DFT results

[PBEsol] CdHg₃Mg₄S₂Se₆ (Cm): energy of mixing from Cd2Mg2SSe3 and Hg2Mg2SSe3 in the P3m1 structure = -2.403 meV/atom
[WC] Cd₃HgMg₄S₂Se₆ (Cm) (remark: doubtful: it includes the strain energy of another functional's geometry): energy of mixing from Cd2Mg2SSe3 and Hg2Mg2SSe3 in the P3m1 structure = -1.276 meV/atom